Task: estimate the a tunnelling model on r2SCAN (VASP, relaxed, spin orbit: False) result for a substitutional indium impurity at the amorphous-Ti0.50Si0.50-on-Si contact (sample 11, atomic plane 2, Si site 4, first shell of 3 Ti and 2 Si).
Answer: log₁₀ of the contact resistance-area product in Ω·cm² -8.80